| Formula | Symmetry | System | Method | Result | experimental value |
|---|---|---|---|---|---|
| Sc3As2S | P6_3/mmc, hexagonal | - | PBEsol | E_f -1.60 eV atom⁻¹ | - |
| RhCo2Ir2Al5 | P4/mmm, tetragonal | on the lattice of RhCo2Ni2Al5 | r2SCAN | mean density of states in a window of roughly ±0.2 eV centred on EF 0.176 states/eV per atom; spin polarisation near the Fermi level 45.48 %; arithmetic mean of the Voigt and Reuss shear moduli 152.6 GPa; E_VRH 387.3 GPa; elastic modulus C11 475.9 GPa; elastic modulus C12 181.2 GPa | - |
| Li3BiO4 | P2/c, monoclinic | - | r2SCAN | E_f -1.72 eV atom⁻¹ | - |
| delafossite InAgO2 | R-3m, rhombohedral | +1.12% shear strain between [1-100] and [11-20] | HSE12s | calculated electronic band gap 1.85 eV | unstrained InAgO2 (α, delafossite, R-3m): band gap = 1.9 eV |
| C3H3ClN2O3 | P2_1/m, monoclinic | - | r2SCAN+D3(BJ) | calculated electronic band gap 3.38 eV | - |
| Cd3Y4Fe2 | P2/m, monoclinic | spins alternating (010) planes | r2SCAN | net spin moment 0.00 Bohr magnetons per atom | - |
| TaCuAl | Imma, orthorhombic | - | MACE-MPA-0 (machine-learned potential) | bulk modulus B0 190 GPa | - |
| In2SnGeSe4 | P2/m, monoclinic | - | r2SCAN | mean density of states in a window of roughly ±0.2 eV centred on EF 0.408 states/eV per atom | - |